Simulation summary

r²SCAN+rVV10 gives the band of the rock of CH3 bonded to Ru and Si (the 2nd highest in wavenumber of 3 such; one mode per cell) at the reacting site before the step Cl* + SiMe3* → SiMe3Cl (earlier: SiMe3Cl dissociates at its bond to Cl) on bare Ru(0001) surface (1.0 nm² cell) (remark: not checked against measurements) a surface-normal component of the infrared intensity per cell of 0.1 km/mol. scalar-relativistic r²SCAN predicts that an isolated N⁰–Hg⁰ atom pair (lowest electronic state found, relative to the separate atoms) (remark: not checked against measurements) has an interaction energy at a separation of 1.8 Å of 1.221 eV, an interaction energy at a separation of 2 Å of 0.316 eV, an interaction energy at a separation of 2.2 Å of 0.029 eV and an interaction energy at a separation of 2.4 Å of -0.044 eV.